WC predicts that Nb at the W position in WMoO6 [P4mm] (sublattice concentration 1/4) (remark: doubtful: it includes the strain energy of another functional's geometry) has a substitution energy of 0.01 eV.

PET-OMat-S (machine-learned potential) predicts that La4Bi2AsN2 [C2/m] (remark: without LO-TO splitting) has a top optical phonon of 525 cm⁻¹.